1. Mo2Ga2C (space group P63/mmc): BEEF-vdW formation energy -0.16 eV/atom
2. CdMg₂P₂ (space group P3m1): HSE06 calculated lowest direct band-gap energy E_dir 1.652 eV
3. CuPRu (space group F4̄3m): r²SCAN+SOC calculated electronic band gap 0.00 eV
4. CoIn₂Pd₂ (space group P3m1): PET-OMat-S (machine-learned potential) G_VRH 23.96 GPa, Young's modulus (Voigt–Reuss–Hill average) 66.57 GPa, elastic constant C11 137.8 GPa, elastic constant C12 101.1 GPa, elastic constant C13 65.60 GPa, elastic constant C33 161.0 GPa